tetragonal Ti$_4$MnAu$_3$ [P4/mmm, no. 123] by DFT (r2SCAN) (remark: doubtful) -> magnetic moment per atom 0.25 Bohr magnetons per atom
monoclinic Pb$_2$V$_3$O$_8$ [C2/m, no. 12] by DFT (PBEsol) -> magnetic moment per atom 0.23 Bohr magnetons per atom